We ran linear response in r2SCAN on TiMo2B2 (P4/mbm, No. 127) and found that its electron-phonon coupling constant is 0.184.

We ran linear response in r2SCAN on Zr3InC2 MAX phase and found that its electron-phonon coupling constant is 0.23.